## bixbyite In2O3 (Ia-3), Mn on In's site, charge 0, spin 2, on the In site with 6 O at a mean 2.19 Å, about C2 symmetry, nucleus: In with 6 O at 2.13 to 2.28 Å, 3.77 Å from the atom with the most spin, mean of 2 alike
DFT-HSE06 results
CQ(¹¹⁵In): 173 MHz
EFG asymmetry parameter η: 0.63
Voronoi spin population of the atom: 0.002 electrons
s-orbital spin population in the atom's PAW sphere: 0.002 electrons
local p-channel spin population (PAW-sphere projection): 0.001 electrons

## InGaZnO4 (P2/m, monoclinic), O–Si defect pair (O_i–Si_Ga), Ga and Zn ordered in rows, charge 0, spin 1/2, about C1 symmetry, nucleus: In with 6 O at 2.14 to 2.26 Å, 3.59 Å from the atom with the most spin
PBEsol on HSE06 geometries results
remark: this charge is never the stable one; the sign means little, as η is near 1
CQ(¹¹⁵In): -166 MHz